First-principles data

According to PET-MAD-S 1.6 (machine-learned potential), Ag3CuIn8 (C222) has a formation energy of 0.0 eV/atom.

At the MACE-MPA-0 (machine-learned potential) level, TiZrGe (Cmcm, #63) shows a formation energy of -0.7 eV/atom.